Simulation summary

ZnAl₁₀O₁₆ (zinc aluminum oxide) (space group R3m, no. 160) / r²SCAN / electronic permittivity 3.04 / ionic permittivity 5.42 / refractive index 1.74 / birefringence 0.015 / reflectance below the gap 0.073 / electronic polarisability 24.2 Å³ per formula unit
CaAg2SnSe4 (space group I222) / r2SCAN and r2SCAN+rVV10 / electronic permittivity 7.57 / ionic permittivity 7.65 / refractive index 2.75 / birefringence 0.391 / reflectance below the gap 0.218 / electronic polarisability 34.0 Å³ per formula unit
CuNiCr₂O₈ (copper nickel chromium oxide) (space group C2/m, no. 12) / HSE / electronic permittivity 4.63 / refractive index 2.15 / birefringence 0.188 / reflectance below the gap 0.133 / electronic polarisability 18.3 Å³ per formula unit
sodium orthostannate (space group P1̄, no. 2) / r²SCAN / electronic permittivity 2.79 / ionic permittivity 3.79 / refractive index 1.67 / birefringence 0.029 / reflectance below the gap 0.063 / electronic polarisability 11.9 Å³ per formula unit
Sr4Ti3Nb2O15 (space group R-3m) / HSE / electronic permittivity 5.09 / refractive index 2.26 / birefringence 0.009 / reflectance below the gap 0.149 / electronic polarisability 41.8 Å³ per formula unit
red lead (space group Pbam, no. 55) / HSE / electronic permittivity 5.52 / refractive index 2.35 / birefringence 0.200 / reflectance below the gap 0.162 / electronic polarisability 17.1 Å³ per formula unit [expt.: Pb3O4 (P42/mbc): refractive index 2.42 (at 589 nm); Pb3O4 (tetragonal, P42/mbc): size of the birefringence 0.01 (at 589 nm)]
calcium selenite (space group P2₁/c, no. 14) / HSE / electronic permittivity 3.13 / refractive index 1.77 / birefringence 0.122 / reflectance below the gap 0.077 / electronic polarisability 7.03 Å³ per formula unit
MgTi₄O₈ (magnesium titanium oxide) (space group P1, no. 1) / r2SCAN+U and HSE06 / electronic permittivity 5.28 / ionic permittivity 15.8 / refractive index 2.30 / birefringence 0.242 / reflectance below the gap 0.155 / electronic polarisability 22.0 Å³ per formula unit
barium calcium tungstate (space group I4/m, no. 87) / r²SCAN / electronic permittivity 4.18 / ionic permittivity 21.8 / refractive index 2.04 / birefringence 0.009 / reflectance below the gap 0.118 / electronic polarisability 18.2 Å³ per formula unit
Mg₃CrN₃ (magnesium chromium nitride) (space group Cmcm, no. 63) / HSE / electronic permittivity 7.46 / refractive index 2.73 / birefringence 0.843 / reflectance below the gap 0.215 / electronic polarisability 13.2 Å³ per formula unit
MgZnSe₂ (magnesium zinc selenide) (space group Cm, no. 8) / r2SCAN and r2SCAN+rVV10 / electronic permittivity 5.19 / ionic permittivity 2.72 / refractive index 2.28 / birefringence 0.032 / reflectance below the gap 0.152 / electronic polarisability 13.5 Å³ per formula unit
In₂GeSe₄ (space group C2/m, no. 12) / r2SCAN and r2SCAN+rVV10 (remark: has imaginary modes) / electronic permittivity 14.3 / refractive index 3.78 / birefringence 0.575 / reflectance below the gap 0.338 / electronic polarisability 33.9 Å³ per formula unit / highest polar longitudinal frequency 209 cm-1
La₂InRhO₆ (lanthanum indium rhodium oxide) (space group P2₁/c, no. 14) / r²SCAN / electronic permittivity 5.60 / ionic permittivity 14.2 / refractive index 2.37 / birefringence 0.037 / reflectance below the gap 0.165 / electronic polarisability 19.2 Å³ per formula unit
dicalcium silicate (space group P2₁/m, no. 11) / HSE / electronic permittivity 2.86 / refractive index 1.69 / birefringence 0.028 / reflectance below the gap 0.066 / electronic polarisability 8.36 Å³ per formula unit [expt.: Ca2SiO4 (larnite): refractive index 1.715 (at 589 nm, single tabulated value); Ca2SiO4 (β, P21/c): size of the birefringence 0.016]
Al4B6O15 (space group R3) / HSE / electronic permittivity 2.55 / refractive index 1.60 / birefringence 0.061 / reflectance below the gap 0.053 / electronic polarisability 19.9 Å³ per formula unit
RhGeSbO₆ (space group P3̄1c, no. 163) / HSE / electronic permittivity 5.06 / refractive index 2.25 / birefringence 0.071 / reflectance below the gap 0.148 / electronic polarisability 12.9 Å³ per formula unit
In7S10 (space group R32) / HSE / electronic permittivity 5.23 / refractive index 2.29 / birefringence 0.092 / reflectance below the gap 0.153 / electronic polarisability 62.4 Å³ per formula unit
MnGa2F6 (space group C2/c) / r2SCAN+U and HSE06 / electronic permittivity 2.32 / ionic permittivity 4.68 / refractive index 1.52 / birefringence 0.055 / reflectance below the gap 0.043 / electronic polarisability 9.83 Å³ per formula unit
Ba₂CaC₆O₆N₆ (space group R3̄, no. 148) / HSE / electronic permittivity 3.11 / refractive index 1.76 / birefringence 0.301 / reflectance below the gap 0.076 / electronic polarisability 25.6 Å³ per formula unit
α-silver(II) sulfate (space group C2/c, no. 15) / HSE / electronic permittivity 4.63 / refractive index 2.15 / birefringence 0.625 / reflectance below the gap 0.134 / electronic polarisability 10.3 Å³ per formula unit
ScGaAl₂O₆ (scandium gallium aluminum oxide) (space group C2/c, no. 15) / r²SCAN / electronic permittivity 3.45 / ionic permittivity 7.72 / refractive index 1.86 / birefringence 0.068 / reflectance below the gap 0.090 / electronic polarisability 11.4 Å³ per formula unit
BaLaCuSe₂S (space group Cmcm, no. 63) / r2SCAN and r2SCAN+rVV10 / electronic permittivity 6.53 / ionic permittivity 7.35 / refractive index 2.56 / birefringence 0.147 / reflectance below the gap 0.191 / electronic polarisability 24.4 Å³ per formula unit
ZnNi₂AsO₆ (space group P1, no. 1) / HSE / electronic permittivity 5.31 / refractive index 2.30 / birefringence 0.324 / reflectance below the gap 0.156 / electronic polarisability 13.6 Å³ per formula unit
Ca₂GaRhO₅ (calcium gallium rhodium oxide) (space group Cmc2₁, no. 36) / HSE / electronic permittivity 4.40 / refractive index 2.10 / birefringence 0.263 / reflectance below the gap 0.125 / electronic polarisability 13.4 Å³ per formula unit